First-principles data

DFT-r2SCAN gives SrCa3Ti4O12 (Pm) a theoretical density of 4.31 g/cc, an energy relative to competing phases of 10 meV/atom and a cohesive energy of 6.48 eV/atom.
DFT-r2SCAN gives the point defect Vac_Pt⁰ in Pt2SnSi2 (P63/mmc) (platinum chemical potential at its upper limit) a formation enthalpy of 2.52 eV.
r2SCAN+rVV10 predicts that Pd8AuBi2 (C2/m) has a theoretical density of 13.18 g/cc, an energy relative to competing phases of 38 meV/atom, a cohesive energy of 4.23 eV/atom and an electronic density of states at the Fermi level N(EF) of 0.42 per eV per atom.
the study of a defect (r2SCAN, against HSE06's band edges) predicts that the point defect Cu_i in Ba6Ge2O (P21/c) has an energy of formation of the defect with the Fermi energy at the gap centre, in the growth limit that favours it of 0.90 eV and a midgap interstitial formation energy E_form relative to the elemental phase of 0.82 eV.
DFT-HSE06 gives MgV2O6 (C2/m) a computed direct gap Eg^dir of 4.46 eV, a theoretical density of 3.10 g/cc and an energy relative to competing phases of 22 meV/atom.
r2SCAN+rVV10 predicts that AgCd2GaTe2S2 (Cm) has a volume per atom of 28.9 Å³ per atom.
DFT-r2SCAN predicts that the (130) surface of CsPt4Ge4 (I4/m) has a surface energy γ of 0.71 J m⁻².
band alignment in G0W0 (on r2SCAN's bands) predicts that the (2 1 0) surface of HoClF2 (Pnma) (remark: 4f levels left out) has an ionisation potential of the most stable crystal face from one-shot GW of 10.14 eV and a one-shot GW electron affinity at the most stable facet of 1.41 eV.